{"compound": "Ra2AcTaO6", "space_group": "P1", "method": "r2SCANh", "formation energy [eV per atom]": -3.18}
{"compound": "K2LiCoH6", "space_group": "P-3m1", "method": "DFT (PBE)", "net magnetic moment μ [μB/atom]": 0.00}
{"compound": "CsMoI4", "space_group": "R3m", "method": "r2SCAN+rVV10", "maximum on-site magnetic moment [μB]": 2.18, "spontaneous magnetization [T]": 0.00}
{"compound": "caesium metavanadate", "space_group": "Pbcm", "method": "r2SCAN+U", "computed bandgap energy [eV]": 3.53, "measured": "optical gap = 3.37 eV (powder, indirect, Tauc plot)"}